Calculations on ordered Mg₀.₂₅Hg₀.₇₅Se₀.₇₅Te₀.₂₅ (P3m1) (-3% equibiaxial strain in (112̄0)) with GGA-PBEsol yield a calculated Eg of 0.00 eV.
With MGGAC, we obtain for Na₃CrO₄ (I4̄2m) a net magnetization of 0.12 Bohr magnetons per atom.
With r²SCAN, we obtain for A15 V₃Pt (Pm3̄n) (at a pressure of 4.5 GPa) a cell parameter a of 4.759 angstrom, a ρ of 10.72 g/cm3, a ⟨dNN⟩ of 2.450 angstrom, a distance from platinum to the closest atom in its first coordination shell of 2.660 angstrom, a distance from Pt to its farthest first-shell neighbor of 2.660 angstrom and a ΔV/V of -1.820 %. As measured, V3Pt (A15, Pm-3n) at ambient pressure has a = 4.817 Å.
With MACE-MPA-0 (machine-learned potential), we obtain for CdZrSi2O7 (C2) (-4.5% uniaxial strain along [100], other dimensions held) an energy relative to the unstrained structure of 19.15 meV/atom and an applied uniaxial stress (σ > 0 for tension) of -11.16 GPa.
With GGA-PBEsol, we obtain for Sr₂NiAg (P6₃/mmc) a formation energy per atom of -0.07 eV atom⁻¹.
With r²SCAN, we obtain for CaNiO2 (P4/mmm) (at 12 GPa) (remark: doubtful: the average over energy may be far from the value at the Fermi level itself, and can even change the other way) a density of states within about 0.2 eV of the Fermi energy of 0.436 states/eV per atom.
With r2SCAN+D3(BJ), we obtain for C8H4As2 (P21/c) (at 1.5 GPa) (remark: doubtful: the cell isn't fully relaxed) a density of states within about 0.4 eV of the Fermi energy of 0.027 states/eV per atom.
Calculations on ordered Mg₀.₅Cd₀.₅MnTe₂ (R3m) with r²SCAN (remark: not the ground state) yield a c33 of 63.72 GPa, a c44 of 11.50 GPa, a max. atomic spin moment ms of 4.619 μ_B, a Poisson's ratio from the Hill-averaged bulk and shear moduli of 0.353, an isotropic aggregate VP of 3.513 km s⁻¹ and a vt (polycrystal) of 1.676 km s⁻¹.
With r²SCAN, we obtain for D019 Mn₃Ge (uniaxial strain ε = +1.5% along [0001]) a density of states within about 0.2 eV of the Fermi energy of 0.736 states/eV per atom, a max. atomic spin moment ms of 3.537 μ_B, an energy relative to the unstrained structure of 1.727 meV/atom and an applied uniaxial stress (σ > 0 for tension) of 2.147 GPa. As measured, unstrained Mn3Ge (hexagonal, P63/mmc) has an ordered moment of 2 μB (for Mn, neutron diffraction).
With GGA-PBEsol, we obtain for V₂Cu₃Ni₃ (Pmmm) a formation energy per atom of 0.09 eV atom⁻¹.
Calculations on HfTa₂CrC₃ (R3m) with BEEF-vdW yield a density of states within about 0.2 eV of the Fermi energy of 0.696 states/eV per atom.
With PET-OMAD-S (machine-learned potential), we obtain for Ga₄NP₂As (Pm) a formation energy per atom of -0.29 eV atom⁻¹.
With r²SCAN, we obtain for RuFe₃Ga₄ (P4/mmm) (remark: doubtful: it relaxed to a cell whose proportions differ from the given one's by over 8%) a net magnetization of 0.82 Bohr magnetons per atom.
Calculations on Ge₆SSe₄Te (Cm) (at a pressure of 4.5 GPa) with HSE yield a volume per atom of 21.4 Å³/atom.
With rMS-RPBEl, we obtain for Ti₂ScN (P6₃/mmc) (using the Zr₂ScN cell parameters) a spin polarisation in the vicinity of the Fermi level of 11.24 % and a max. atomic spin moment ms of 0.472 μ_B.
With mBEEF, we obtain for TaIr₂ (Fd3̄m) a volume per atom of 15.3 Å³/atom.